Simulation summary

At the DFT-LDA level, a (100) slab of YCoSi (space group P4/nmm) (5.9 Å thick layer) shows a density of states within about 0.2 eV of the Fermi level of 0.940 states/eV per atom.